- CdAlSbSe [R3m]: DFT-HSE06 computed widest gap in the density of states around EF 1.251 eV, computed energy separation between the highest filled and lowest empty states 1.251 eV
- WTiSi3C5 [P3m1]: optB86b-vdW (remark: doubtful: the cell's symmetry or starting geometry may have kept it from a lower structure) density of states N(E) averaged over approximately EF ± 0.4 eV 0.312 states/eV per atom
- RhPoBr [C2/m], two-dimensional crystal, 1L nanosheet: rVV10 EA 4.25 eV
- YAuBi2 [C2/m], Pt_{Au} defect, 1 in every 8 substituted: DFT-PBEsol density of states N(E) averaged over approximately EF ± 0.4 eV 0.463 states/eV per atom